DFT results

| Crystal | Symmetry | Method | Result |
|---|---|---|---|
| YPS4 | P-1 | r2SCAN+rVV10 | rms vibrational amplitude of yttrium along a single axis at T = 298 K 0.124 Å; rms vibrational amplitude of phosphorus along a single axis at T = 298 K 0.114 Å; rms vibrational amplitude of sulfur along a single axis at T = 298 K 0.129 Å |
| RuZn$_{3}$ | I4/mmm, #139 | DFT-r2SCAN | rms vibrational amplitude of ruthenium along a single axis at T = 298 K 0.070 Å; rms vibrational amplitude of zinc along a single axis at T = 298 K 0.080 Å |
| Ca$_{3}$IrO$_{6}$ | R$\bar{3}$, #148 | DFT-r2SCAN | rms vibrational amplitude of calcium along a single axis at T = 298 K 0.079 Å; rms vibrational amplitude of iridium along a single axis at T = 298 K 0.060 Å; rms vibrational amplitude of oxygen along a single axis at T = 298 K 0.084 Å |
| HfInO$_{6}$Sb | P$\bar{3}$1c, #163 | DFT-r2SCAN | rms vibrational amplitude of indium along a single axis at T = 298 K 0.064 Å; rms vibrational amplitude of hafnium along a single axis at T = 298 K 0.067 Å; rms vibrational amplitude of antimony along a single axis at T = 298 K 0.057 Å; rms vibrational amplitude of oxygen along a single axis at T = 298 K 0.074 Å |
| CsPO2F2 | Pnma | DFT-r2SCAN | rms vibrational amplitude of cesium along a single axis at T = 298 K 0.172 Å; rms vibrational amplitude of phosphorus along a single axis at T = 298 K 0.169 Å; rms vibrational amplitude of oxygen along a single axis at T = 298 K 0.209 Å; rms vibrational amplitude of fluorine along a single axis at T = 298 K 0.270 Å |
| cobalt carbonate | Pnma, #62 | r2SCAN+U | rms vibrational amplitude of cobalt along a single axis at T = 298 K 0.077 Å; rms vibrational amplitude of carbon along a single axis at T = 298 K 0.074 Å; rms vibrational amplitude of oxygen along a single axis at T = 298 K 0.088 Å |
| Ti8CN7 | Fm-3m | DFT-r2SCAN | rms vibrational amplitude of titanium along a single axis at T = 298 K 0.056 Å; rms vibrational amplitude of carbon along a single axis at T = 298 K 0.056 Å; rms vibrational amplitude of nitrogen along a single axis at T = 298 K 0.057 Å |
| SrCaMgP2 | Cmc21 | r2SCAN+rVV10 | rms vibrational amplitude of strontium along a single axis at T = 298 K 0.107 Å; rms vibrational amplitude of calcium along a single axis at T = 298 K 0.096 Å; rms vibrational amplitude of magnesium along a single axis at T = 298 K 0.096 Å; rms vibrational amplitude of phosphorus along a single axis at T = 298 K 0.092 Å |
| CrS$_{3}$Y | Pnma, #62 | DFT-r2SCAN | rms vibrational amplitude of yttrium along a single axis at T = 298 K 0.090 Å; rms vibrational amplitude of chromium along a single axis at T = 298 K 0.075 Å; rms vibrational amplitude of sulfur along a single axis at T = 298 K 0.086 Å |
| Ba4Mn3O7(BO3) | Amm2 | r2SCAN+U | rms vibrational amplitude of barium along a single axis at T = 298 K 0.075 Å; rms vibrational amplitude of manganese along a single axis at T = 298 K 0.062 Å; rms vibrational amplitude of boron along a single axis at T = 298 K 0.104 Å; rms vibrational amplitude of oxygen along a single axis at T = 298 K 0.111 Å |
| YSAG (yttrium scandium aluminum garnet) | - | DFT-r2SCAN | rms vibrational amplitude of yttrium along a single axis at T = 298 K 0.064 Å; rms vibrational amplitude of scandium along a single axis at T = 298 K 0.061 Å; rms vibrational amplitude of aluminum along a single axis at T = 298 K 0.060 Å; rms vibrational amplitude of oxygen along a single axis at T = 298 K 0.071 Å |
| CuF$_{6}$FeNi | P4$_{2}$nm, #102 | r2SCAN+U | rms vibrational amplitude of copper along a single axis at T = 298 K 0.086 Å; rms vibrational amplitude of nickel along a single axis at T = 298 K 0.081 Å; rms vibrational amplitude of iron along a single axis at T = 298 K 0.083 Å; rms vibrational amplitude of fluorine along a single axis at T = 298 K 0.112 Å |
| 1T-chromium diselenide | - | r2SCAN+rVV10 | rms vibrational amplitude of chromium along a single axis at T = 298 K 0.114 Å; rms vibrational amplitude of selenium along a single axis at T = 298 K 0.105 Å |
| AgAlTeS | Cc | r2SCAN+rVV10 | rms vibrational amplitude of silver along a single axis at T = 298 K 0.170 Å; rms vibrational amplitude of aluminum along a single axis at T = 298 K 0.113 Å; rms vibrational amplitude of tellurium along a single axis at T = 298 K 0.120 Å; rms vibrational amplitude of sulfur along a single axis at T = 298 K 0.119 Å |
| C$_{8}$H$_{10}$N$_{4}$NiO$_{6}$S$_{2}$ | P$\bar{1}$, #2 | r2SCAN+rVV10 | rms vibrational amplitude of nickel along a single axis at T = 298 K 0.115 Å; rms vibrational amplitude of carbon along a single axis at T = 298 K 0.115 Å; rms vibrational amplitude of oxygen along a single axis at T = 298 K 0.139 Å; rms vibrational amplitude of nitrogen along a single axis at T = 298 K 0.123 Å; rms vibrational amplitude of hydrogen along a single axis at T = 298 K 0.172 Å; rms vibrational amplitude of sulfur along a single axis at T = 298 K 0.126 Å |
| F$_{6}$MnNi | R$\bar{3}$, #148 | r2SCAN+U | rms vibrational amplitude of nickel along a single axis at T = 298 K 0.079 Å; rms vibrational amplitude of manganese along a single axis at T = 298 K 0.072 Å; rms vibrational amplitude of fluorine along a single axis at T = 298 K 0.102 Å |
| Cu$_{4}$Si$_{4}$Y$_{3}$ | Immm, #71 | DFT-r2SCAN | rms vibrational amplitude of yttrium along a single axis at T = 298 K 0.069 Å; rms vibrational amplitude of copper along a single axis at T = 298 K 0.092 Å; rms vibrational amplitude of silicon along a single axis at T = 298 K 0.074 Å |
| manganese tetraphosphide | Cc, #9 | DFT-r2SCAN | rms vibrational amplitude of manganese along a single axis at T = 298 K 0.050 Å; rms vibrational amplitude of phosphorus along a single axis at T = 298 K 0.059 Å |
| calcium zirconate | Cmcm, #63 | DFT-r2SCAN | rms vibrational amplitude of calcium along a single axis at T = 298 K 0.089 Å; rms vibrational amplitude of zirconium along a single axis at T = 298 K 0.064 Å; rms vibrational amplitude of oxygen along a single axis at T = 298 K 0.076 Å |
| IPaS$_{2}$ | Pmmn, #59 | r2SCAN+rVV10 | rms vibrational amplitude of protactinium along a single axis at T = 298 K 0.087 Å; rms vibrational amplitude of sulfur along a single axis at T = 298 K 0.097 Å; rms vibrational amplitude of iodine along a single axis at T = 298 K 0.133 Å |
| Ba$_{2}$CaP$_{2}$ | P2$_{1}$/c, #14 | r2SCAN+rVV10 | rms vibrational amplitude of barium along a single axis at T = 298 K 0.127 Å; rms vibrational amplitude of calcium along a single axis at T = 298 K 0.113 Å; rms vibrational amplitude of phosphorus along a single axis at T = 298 K 0.123 Å |
| ordered CdTe$_{0.5}$S$_{0.5}$ | I$\bar{4}$2d, #122 | r2SCAN+rVV10 | rms vibrational amplitude of cadmium along a single axis at T = 298 K 0.146 Å; rms vibrational amplitude of tellurium along a single axis at T = 298 K 0.129 Å; rms vibrational amplitude of sulfur along a single axis at T = 298 K 0.124 Å |
| Ge$_{4}$Mn$_{2}$O$_{12}$Zr | P4/nbm, #125 | r2SCAN+U | rms vibrational amplitude of manganese along a single axis at T = 298 K 0.091 Å; rms vibrational amplitude of zirconium along a single axis at T = 298 K 0.059 Å; rms vibrational amplitude of germanium along a single axis at T = 298 K 0.064 Å; rms vibrational amplitude of oxygen along a single axis at T = 298 K 0.081 Å |
| Hf$_{2}$Pt$_{4}$Sb$_{4}$Zr | I$\bar{4}$2m, #121 | DFT-r2SCAN | rms vibrational amplitude of hafnium along a single axis at T = 298 K 0.065 Å; rms vibrational amplitude of zirconium along a single axis at T = 298 K 0.064 Å; rms vibrational amplitude of platinum along a single axis at T = 298 K 0.070 Å; rms vibrational amplitude of antimony along a single axis at T = 298 K 0.071 Å |
| AsRhTe | P2$_{1}$3, #198 | DFT-r2SCAN | rms vibrational amplitude of rhodium along a single axis at T = 298 K 0.058 Å; rms vibrational amplitude of arsenic along a single axis at T = 298 K 0.064 Å; rms vibrational amplitude of tellurium along a single axis at T = 298 K 0.061 Å |
| CsNdO2 | P63/mmc | DFT-r2SCAN | rms vibrational amplitude of cesium along a single axis at T = 298 K 0.109 Å; rms vibrational amplitude of neodymium along a single axis at T = 298 K 0.076 Å; rms vibrational amplitude of oxygen along a single axis at T = 298 K 0.092 Å |
| potassium praseodymium palladium oxide (KPrPdO$_{3}$) | C2/m | DFT-r2SCAN | rms vibrational amplitude of potassium along a single axis at T = 298 K 0.112 Å; rms vibrational amplitude of praseodymium along a single axis at T = 298 K 0.076 Å; rms vibrational amplitude of palladium along a single axis at T = 298 K 0.068 Å; rms vibrational amplitude of oxygen along a single axis at T = 298 K 0.092 Å |
| Mn6SbO12 | R-3 | r2SCAN+U | rms vibrational amplitude of manganese along a single axis at T = 298 K 0.071 Å; rms vibrational amplitude of antimony along a single axis at T = 298 K 0.060 Å; rms vibrational amplitude of oxygen along a single axis at T = 298 K 0.085 Å |
| F$_{2}$O$_{4}$SeSr$_{2}$ | C2/c, #15 | DFT-r2SCAN | rms vibrational amplitude of strontium along a single axis at T = 298 K 0.100 Å; rms vibrational amplitude of selenium along a single axis at T = 298 K 0.091 Å; rms vibrational amplitude of oxygen along a single axis at T = 298 K 0.121 Å; rms vibrational amplitude of fluorine along a single axis at T = 298 K 0.113 Å |
| Ag$_{2}$InO$_{4}$Sc | P$\bar{3}$m1, #164 | DFT-r2SCAN | rms vibrational amplitude of silver along a single axis at T = 298 K 0.115 Å; rms vibrational amplitude of scandium along a single axis at T = 298 K 0.076 Å; rms vibrational amplitude of indium along a single axis at T = 298 K 0.074 Å; rms vibrational amplitude of oxygen along a single axis at T = 298 K 0.081 Å |
| Ca$_{2}$Cu$_{3}$O$_{5}$ | Cmmm, #65 | DFT-r2SCAN | rms vibrational amplitude of calcium along a single axis at T = 298 K 0.082 Å; rms vibrational amplitude of copper along a single axis at T = 298 K 0.076 Å; rms vibrational amplitude of oxygen along a single axis at T = 298 K 0.092 Å |
| murdochite-type Mg$_{6}$MnO$_{8}$ | - | r2SCAN+U | rms vibrational amplitude of magnesium along a single axis at T = 298 K 0.065 Å; rms vibrational amplitude of manganese along a single axis at T = 298 K 0.050 Å; rms vibrational amplitude of oxygen along a single axis at T = 298 K 0.063 Å |